bare m-ZrO2(-111) surface, surface Zr atom (bonded to 6 O, and to N of the adsorbate; 0.9 Å below the adsorbate-free surface's top heavy atom; one of 2 alike) beside intact adsorbed HfCp(NMe2)3, adsorbed at an areal density of 0.75/nm²; r2SCAN ΔSCF on r2SCAN+rVV10 geometries (remark: its lab check passed, but had no case like this; less sure for a transition metal in a compound); ΔBE(Zr 3d5/2) vs. the substrate peak: -0.30 eV; initial-state term of ΔE_B(Zr 3d5/2) relative to the substrate line: -0.26 eV; relaxation contribution to the Zr 3d5/2 chemical shift with respect to the substrate peak: -0.04 eV